Formula  Space group  Case  Functional  Result
NbRhCoCu  F-43m  -  r2SCAN meta-GGA  mean atomic volume 13.3 A^3/atom
4Hc-TaSe$_2$  -  +1% biaxial strain in (0001), no Poisson relaxation  DFT-LDA  DOS within ~0.4 eV of E$_F$ 0.692 states/eV per atom
Fe1 Ga1 Ir1 Pd1  No. 216  -  TM  E$_{form}$ -0.30 eV atom⁻¹
Cr1 Ni1  No. 123  lattice parameters set to CrPt values  SCAN  magnetic moment per atom 0.22 μ_B/atom